Simulation summary

According to hybrid DFT (HSE06), the Bi-Pt pair (Bi_Si–Pt_Si) in diamond cubic silicon (in its lowest form at each charge) (remark: the spin is unsure) has a (+/0) donor level above the valence band of 0.53 eV, a dε(+1/0)/dP, referenced to the VBM of 0 meV/GPa and a pressure coefficient of the depth of the (+1/0) charge transition level below the conduction band edge of -18 meV/GPa.
According to hybrid DFT (HSE06), F on O's site next to La on Hf's site in monoclinic HfO2 in P21/c (in its lowest form at each charge) (remark: not checked against measurements) has a minimum principal component of the elastic dipole tensor, charge state -2, Fermi level at the valence band maximum (positive for expansion) of 14.2 eV, an intermediate principal component of the defect elastic dipole in charge state -2, Fermi energy at the valence-band maximum, positive for a defect that expands the host of 19.0 eV and an elastic dipole tensor, max. principal value (q = -2, EF at VBM, > 0 for expansion) of 24.6 eV.
At the LAK on r2SCAN geometries level, an In atom (bonded to 5 O at 2.06 to 2.29 Å) in amorphous In-Zn mixed oxide with a molar In-to-Zn ratio of 1:2 (defect-free, quenched sample 4) (remark: such values missed their lab check, which had only other elements; a learned potential made the glass) shows a ¹¹⁵In NMR quadrupolar coupling parameter C_Q of -73 MHz.
At the HSE06 ΔSCF on r2SCAN+rVV10 geometries level, a C atom (in C5H7O2; bonded to H and 2 C) of reacted acetylacetone (enol) (split into C5H7O2 (on La) and H (on O)) on hydroxylated h-La2O3(0001) with 10.0 OH nm⁻² (coverage 0.83 per nm²) (remark: not checked against measurements; one of several forms of this termination; the surface is metastable, as it has a lower form; other products may be lower; a little less sure, as it converged slowly) shows a shift in carbon 1s binding energy from that of carbon bonded to hydrogen and 2 carbon atoms in acetylacetone vapour of -1.98 eV.
According to hybrid DFT (HSE06), the Ga-N pair (Ga_Al–N_O) in theta-alumina (charge 0, spin 1/2, on the Al site with 4 O at a mean 1.77 Å and the O site with 3 Al at a mean 1.79 Å, about C1 symmetry, nucleus: Al with 5 O at 1.88 to 2.02 Å and 1 N at 1.90 Å, 1.9 Å from the atom with the most spin) has a quadrupole coupling constant CQ(²⁷Al) of -7.77 MHz, an asymmetry parameter η of 0.58, a net unpaired spin inside the atomic Voronoi polyhedron of -0.002 electrons, a Ns↑ − Ns↓ in the atom's PAW sphere of -0.003 electrons, a p-orbital spin population in the atom's PAW sphere of -0.004 electrons and a d contribution to the site's PAW-sphere spin magnetisation of 0.001 electrons.
According to hybrid DFT (HSE06), Pd adatom on freestanding monolayer 1T-ZrS2 (remark: such sites, shapes and spins missed their lab check) has a height of the Pd atom above the outermost atomic plane (q = +1) of 0.79 Å, a Bader charge of the Pd atom in charge state +1 of 0.26 e, an overall spin moment when the charge is 0 of 0.0 Bohr magnetons, a distance from Pd to the nearest S atom, charge state q = 0 of 2.36 Å, a height of the Pd atom above the outermost atomic plane (q = 0) of 0.67 Å and a Bader charge of the Pd atom in charge state 0 of -0.01 e.
According to rev-vdW-DF2//r2SCAN+rVV10, RuCp2 adsorbed on AlN(10-10), with one F on each top Al and one H on each top N (coverage 1.08 per nm², intact) (remark: not checked against measurements) has an E_slab+ads − E_slab − E_ads,free of -0.45 eV.
At the r2SCAN on r2SCAN+rVV10 geometries level, an F atom (in a molecule with no bond to the surface; bonded to Cl) of intact adsorbed ClF3 on am-InGaZnO4 with a surface OH concentration of 6.9 per nm² (coverage 0.86 per nm²) (remark: one small patch, and a learned potential made the glass; the surface is metastable, as it has a lower form; at best metastable, as a reacted form is lower; less sure, as electrons probably drifted into a level that the hole pulls down) shows a F Bader charge (core-hole state, incl. hole charge) of 0.01 e and a Bader electron gain ΔN of the adsorbate in response to core ionization (overestimates the transferred charge) of 0.25.
According to ωB97M-V/SMD//B3LYP-D4 with no outer waters, [Cr(C2H7NO)(C2H8NO)(OH)(H2O)2]3+ in water (octahedral, quartet, ligand bound by 2 alcohol OH and 1 amine N, protonated at amine N and coordinated alcohol O ×2; ligand, in any protonation state: ethanolamine) has a lowest Wiberg bond order from Cr to the ligand's alcohol OH of 0.28, a highest Wiberg bond order from Cr to the ligand's alcohol OH of 0.29, a Wiberg bond index (WBI) for Cr–N(amine) of 0.43, a WBI(Cr–OH) of 0.63, a minimum chromium–water Wiberg bond index of 0.33 and a max. WBI(Cr–OH2) of 0.34.
At the G0W0@r2SCAN + r2SCAN+rVV10 relaxation energies level, a Ni-on-Mo substitution in 2H-molybdenum diselenide (remark: less sure for a partly filled d or f shell; not converged with the cell's size; not checked against measurements) shows a (0/-) acceptor level above the valence band of 0.54 eV.
According to ωB97M-V/SMD//B3LYP-D4, the oxidation of the In–P bond in the InP cluster model In(OH)2(H2O)-PH2 by H2O2 in aqueous solution (2 further explicit waters, etchant at 1 mol/L, multistep oxidation) (remark: this method missed its lab check; B3LYP-D4 and ωB97M-V disagree, so the saddle may be misplaced; probably too high, as this functional overestimates saddles with a long O-O bond; the metal has fewer neighbors than in many solids, so may react far more easily than its film; the metal may hold too few waters; ωB97M-V's barriers on metals are below measured ones) has a gas-phase electronic term ΔE‡_gas of the Gibbs energy of activation at 25 °C of 185.7 kJ/mol, a continuum solvation term of the activation Gibbs energy ΔG‡ at 25 °C of -38.2 kJ/mol, a vibrational zero-point term in the activation Gibbs energy at T = 25 °C of -13.9 kJ/mol, a thermal contribution to the activation enthalpy (excluding zero-point energy) at 25 °C of 6.2 kJ/mol and an entropy term (-TΔS) of the free energy barrier at 25 °C of -16.0 kJ/mol.
According to HSE06 ΔSCF on r2SCAN+rVV10 geometries, an F atom (in a molecule with no bond to the surface; bonded to Si; accepting an H bond from O) of intact adsorbed SiMe3F on am-SiO2 with a surface OH concentration of 4.1 per nm² (coverage 0.69 per nm²) (remark: its lab check passed, but had no case like this; one small patch, and a learned potential made the glass; the surface is metastable, as it has a lower form) has a F 1s BE (vs. E_vac of the adsorbate-free surface, one-point calibration to experiment) of 691.60 eV.
At the PBEsol on r2SCAN geometries level, Cr in solid solution in titanium diboride (TiB2) in P6/mmm (rich limits set by the pure elements or spontaneous vacancies, ignoring other compounds) (remark: not checked against measurements; may not be converged with the cell's size; this route is in doubt) shows an equilibrium activation energy for diffusion by the interstitial mechanism, relative to its most stable site (Ti-rich limit) of 7.32 eV and an equilibrium activation energy for diffusion by the interstitial mechanism, relative to its most stable site (B-rich limit) of 10.71 eV.
At the rev-vdW-DF2 level, MoF5 adsorbed on Si-precovered Mo(110) with 10.7 Si atoms per nm² (1.12 nm² cell) (remark: this method missed its lab check on clean surfaces; a ligand has nearly left the adsorbed molecule) shows a chemisorption or physisorption energy (negative if bound) of -2.44 eV.
At the rev-vdW-DF2 level, adsorbed SiIOCH(CH3)2 on Si/Ti-terminated Ti5Si3(0001) (remark: the program warned about an electronic state) shows a Bader net charge Q_ads of -0.91 e, an adsorbate-induced work function change, one adsorbate per 1.44 nm² of -0.28 eV and a highest unscaled harmonic adsorbate frequency ω_max of 3021 1/cm.
At the DFT (r2SCAN) level, Hf0.5Zr0.5O2 (polar orthorhombic, Pca2_1) co-doped with Al on 3.12% and Gd on 3.12% of cation sites, with charge-compensating vacancies on 1.56% of the O sublattice (stress-free, one quasi-random Hf15Zr15AlGdO63 cell) (remark: not checked against measurements) shows an ε∞ (mean) of 4.76.